Computed values

According to a learned potential, on a structure that the potential relaxed and DFT didn't, monoclinic Mg3Pd14P12 (magnesium palladium phosphide) in P2/c, no. 13 has a volume of the MLFF-optimized structure without DFT optimization of 16.02 Å³/atom, a MLIP formation energy (MLIP-relaxed structure, no DFT relaxation) of -0.527 eV/atom and an energy relative to competing phases from a machine-learning potential, on a geometry optimized with the potential but not with DFT of 58 meV/atom. At the a learned potential, on a structure that the potential relaxed and DFT didn't level, triclinic BeB11CAs3 in P1, no. 1 shows a volume of the MLFF-optimized structure without DFT optimization of 9.77 Å³/atom, a MLIP formation energy (MLIP-relaxed structure, no DFT relaxation) of -0.007 eV/atom and an energy relative to competing phases from a machine-learning potential, on a geometry optimized with the potential but not with DFT of 203 meV/atom.